First-principles data

SrMg2N2 in P4mm, neutral nitrogen self-interstitial, simulation box of 30 atoms | PBE0@PBE | calculated largest energy gap near the Fermi level 1.951 eV | calculated HOMO-LUMO gap 1.951 eV | total spin moment per cell 1 μB | highest spin moment of any atom 0.146 μB
Pb4SeTe3 in Cmmm | DSH | calculated largest energy gap near the Fermi level 0.700 eV | calculated HOMO-LUMO gap 0.700 eV
AsP in P2/m, sheet, number of layers: 1 | HSE06+D3(BJ) (remark: doubtful: this k-mesh is coarse for a metal) | VBM depth below vacuum 6.25 eV
LiNbO3-type zinc metatitanate, magnesium replacing zinc, 1/8 substitution | DD-r2SCANH | calculated largest energy gap near the Fermi level 5.006 eV | calculated HOMO-LUMO gap 5.006 eV [experimental value: undoped ZnTiO3 (R-3): band gap = 3.1 eV]
Pd2Au in I4/mmm, neutral palladium vacancy, 27-atom host supercell, Pd-rich regime | PET-OMAD-S (machine-learned potential) | formation enthalpy 1.39 eV
Ba2Au3Cu in Fmmm, neutral barium vacancy (next to 10 Au and 2 Cu), simulation box of 36 atoms | HSE06 | density of states within about 0.4 eV of the Fermi energy 0.271 states/eV per atom
(101)-oriented Sc2Cu2Bi surface in P4/mbm, film 5.0 angstroms in thickness | PBEsol | surface formation energy 1.37 J/m2
AuAl in Cmcm, gallium replacing aluminum, 1/12 substitution | vdW-DF-C09 (remark: doubtful: it includes the strain energy of another functional's geometry) | substitutional energy 0.45 eV
Sn9Ge3Si8 in C2 | r2SCAN | ΔH_mix relative to Ge3Si2 (Imm2) and Sn3Si2 (Imm2) 11.76 meV/atom
Sr2Zn6Ga3, (10-10) film, approximately 13 Å thick, indexed in the ordered unit cell, with In on the outermost Ga sites | LDA | calculated Eg 0.00 eV
Ag2CuTiS4 in I-42m | HSE06 (remark: doubtful: the average over energy may be far from the value at the Fermi level itself, and can even change the other way) | density of states within about 0.4 eV of the Fermi energy 0.438 states/eV per atom
CsK4H5 in C2/m | PET-OMAD-S+D3(BJ) (machine-learned potential) | E_f -0.27 eV per atom